First-principles data

At the r2SCAN level, Hf3As2 (space group Pnma) shows a mean atoms-in-molecules (AIM) charge on Hf of 1.21 e and a mean atoms-in-molecules (AIM) charge on As of -1.81 e.